DFT results

amorphous In-Ga-Zn oxide (In:Ga:Zn = 1:1:4), O atom (bonded to 2 In and 2 Zn; 3.18 Å from the defect) at an O vacancy holding one H (charge -1; as H on metal; the missing O was bonded to 1 In, 1 Ga and 2 Zn; nearest metals Zn at 1.6 Å, In at 1.6 Å, Zn at 2.1 Å, Zn at 2.4 Å and Ga at 2.9 Å)
functional: r2SCAN meta-GGA
remark: such values missed their lab check; a learned potential made the glass; it may ionize in a larger cell; metals trap two of the electrons, and in HSE06 such forms are almost never as stable as charge +1
¹⁷O quadrupolar coupling constant C_Q: 4.72 MHz
asymmetry parameter η of the electric field gradient tensor: 0.04

4-layer stack of BN in Ab Ca Ab Bc stacking, stacking notation starts at the bottom, capitals mark anions
functional: r2SCAN+rVV10
interlayer distance between the facing atomic planes of layers 1 and 2 from the bottom: 3.276 Å
interlayer distance between the facing atomic planes of layers 2 and 3 from the bottom: 3.264 Å
interlayer distance between the facing atomic planes of layers 3 and 4 from the bottom: 3.278 Å